{"compound": "P42/mnm phase of SnO2 in which antimony substitutes for 3.12% of the tin atoms (8.6×10²⁰ dopants per cm³)", "system": "periodically repeated neutral dopants, lattice constants fixed at the undoped r2SCAN values, no SOC", "method": "TASK on r2SCAN geometries", "remark": "not checked against measurements", "Fermi level above the conduction band edge [eV]": 1.010}
{"compound": "antimony-doped 4H-SiC (P6_3mc) containing 1.0×10²¹ cm⁻³ of substitutional Sb_C (2.08% of that sublattice)", "system": "neutral dopant in a periodic supercell, hexagonal site with 4 Si neighbors, undoped r2SCAN lattice parameters, 3m site symmetry, without SOC", "method": "TASK on r2SCAN geometries", "remark": "not checked against measurements; another form is close in energy, and other methods may prefer it", "Fermi level above the conduction band edge (undoped host with as many electrons in rigid bands) [eV]": 0.380, "density of states at the Fermi level (undoped host with as many electrons in rigid bands) [per eV per cm³]": 6.1e+21}
{"compound": "InGaZnO4 in the R3m structure with 25% W occupancy of the Ga positions (dopant density 3.1×10²¹ cm⁻³)", "system": "crystalline, Ga and Zn in distinct layers, ordered neutral dopants, lattice constants fixed at pristine r2SCAN values, dopant site symmetry m, SOC neglected", "method": "TASK on r2SCAN geometries", "remark": "not checked against measurements; another form is close in energy, and other methods may prefer it; dopant states pin the Fermi level, so the carrier count is an estimate", "Fermi level above the conduction band edge (undoped host with as many electrons in rigid bands) [eV]": 0.714, "density of states at the Fermi level (undoped host with as many electrons in rigid bands) [per eV per cm³]": 1.2e+21}
{"compound": "3C-SiC (F-43m) with As on 6.25% of the Si sites (3.0×10²¹ cm⁻³)", "system": "periodic array of neutral dopants, at the undoped r2SCAN lattice, no spin-orbit coupling", "method": "TASK on r2SCAN geometries", "remark": "not checked against measurements", "Fermi level above the conduction band edge (undoped host with as many electrons in jellium) [eV]": 1.040}
{"compound": "zirconium-doped In2O3 (Ia-3) with [Zr_In] = 1.9×10²¹ cm⁻³ (6.25% of that sublattice)", "system": "periodically repeated neutral dopants, site with 6 O neighbors and point symmetry 2, r2SCAN lattice constants of the pristine host, no SOC", "method": "HSE06 on r2SCAN geometries", "remark": "not checked against measurements; another form is close in energy, and other methods may prefer it", "Fermi level above the conduction band edge (undoped host with as many electrons in rigid bands) [eV]": 1.708, "density of states at the Fermi level (undoped host with as many electrons in rigid bands) [per eV per cm³]": 2.3e+21}
{"compound": "GaAs (F-43m) with Sn on 3.12% of the Ga sites (6.9×10²⁰ cm⁻³)", "system": "periodic array of neutral dopants, at the undoped r2SCAN lattice, no spin-orbit coupling", "method": "HSE06 on r2SCAN geometries", "remark": "not checked against measurements", "Fermi level above the conduction band edge (undoped host with as many electrons in rigid bands) [eV]": 0.740, "density of states at the Fermi level (undoped host with as many electrons in rigid bands) [per eV per cm³]": 4.4e+21}
{"compound": "GaAs (F-43m) with 6.25% of the As atoms replaced by Se (1.4×10²¹ cm⁻³)", "system": "periodically repeated neutral dopants, lattice constants fixed at the undoped r2SCAN values, no SOC", "method": "HSE06 on r2SCAN geometries", "remark": "not checked against measurements", "Fermi level above the conduction band edge (undoped host with as many electrons in rigid bands) [eV]": 0.851, "density of states at the Fermi level (undoped host with as many electrons in rigid bands) [per eV per cm³]": 7.5e+21}
{"compound": "InGaZnO4 in the R3m structure with 25% Zr occupancy of the Zn positions (dopant density 3.1×10²¹ cm⁻³)", "system": "crystalline, separate Ga and Zn layers, periodic dopants (q = 0), undoped r2SCAN cell, w/o SOC", "method": "r²SCAN", "remark": "not checked against measurements", "Fermi level above the conduction band edge (undoped host with as many electrons in jellium) [eV]": 2.722}
{"compound": "β-Ga2O3 (C2/m) with Zr on 1.67% of the Ga sites (6.3×10²⁰ cm⁻³)", "system": "periodic array of neutral dopants, site beside 6 O, at the undoped r2SCAN lattice, no spin-orbit coupling", "method": "r²SCAN", "remark": "not checked against measurements", "Fermi level above the conduction band edge [eV]": 0.822}
{"compound": "β-Ga2O3 (C2/m) with Cl on 5.56% of the O sites (3.2×10²¹ cm⁻³)", "system": "periodic array of neutral dopants, site beside 3 Ga (1 of them tetrahedral), at the undoped r2SCAN lattice, no spin-orbit coupling", "method": "TASK on r2SCAN geometries", "remark": "not checked against measurements", "Fermi level above the conduction band edge (undoped host with as many electrons in rigid bands) [eV]": 1.813, "density of states at the Fermi level (undoped host with as many electrons in rigid bands) [per eV per cm³]": 3.6e+21}
{"compound": "Ge-site-doped SiGe (F-43m) with 2.2×10²⁰ Bi atoms per cm³ (0.926% of that sublattice)", "system": "ordered alloy, periodic dopants in charge state q = 0, undoped lattice parameters from r2SCAN, w/o SOC", "method": "LAK on r2SCAN geometries", "remark": "not checked against measurements", "Fermi level above the conduction band edge (undoped host with as many electrons in jellium) [eV]": 0.103}
{"compound": "InGaZnO4 (R3m) with Lu on 25% of the Zn sites (3.1×10²¹ cm⁻³)", "system": "crystal with Ga and Zn in separate layers, periodic array of neutral dopants, at the undoped r2SCAN lattice, no spin-orbit coupling", "method": "LAK on r2SCAN geometries", "remark": "not checked against measurements", "Fermi level above the conduction band edge (undoped host with as many electrons in jellium) [eV]": 1.961}